DFT results

HfZr3O8 (P-4m2), +0.8% biaxial strain in the (001) plane / PBE / lattice strain perpendicular to the (001) planes: -0.310 %
In2GaPAs2 (P-4m2, tetragonal), (001)-plane biaxial strain: +2% / PBEsol / lattice strain perpendicular to the (001) planes: -2.083 %
Sr2TiRuO6 (I4/m), +0.8% biaxial strain in the (001) plane / PBE / lattice strain perpendicular to the (001) planes: -0.583 %
B7N6P (I-4m2), +0.75% biaxial strain in the (001) plane / PBEsol / lattice strain perpendicular to the (001) planes: -0.516 %
MnCo7 (P4/mmm), -2.4% biaxial strain in the (001) plane / PBEsol / lattice strain perpendicular to the (001) planes: 2.396 %
cristobalite-type GeO2 (P4_12_12, tetragonal), (001)-plane biaxial strain: +2.4% / PBEsol / lattice strain perpendicular to the (001) planes: -0.936 %
ordered Sn0.1Si0.4Ge0.5 (I-4m2, tetragonal), (001)-plane biaxial strain: +3% / PBE / lattice strain perpendicular to the (001) planes: -2.217 %
T′-Pr2CuO4 (I4/mmm), -1% biaxial strain in the (001) plane / PBE / lattice strain perpendicular to the (001) planes: 0.566 %
rutile VO2 (P42/mnm), +0.5% biaxial strain in the (001) plane / r²SCAN (remark: doubtful) / lattice strain perpendicular to the (001) planes: -0.435 %
Co2ZrSi2 (I4/mmm, tetragonal), (001)-plane biaxial strain: +3% / PBEsol / lattice strain perpendicular to the (001) planes: -2.428 %
ordered Sc0.75Al0.25N (I4/mmm, tetragonal), (001)-plane biaxial strain: +1% / PBEsol / lattice strain perpendicular to the (001) planes: -0.570 %
PtH4 (I4_1md, tetragonal), (001)-plane biaxial strain: +2% / PBEsol / lattice strain perpendicular to the (001) planes: -2.900 %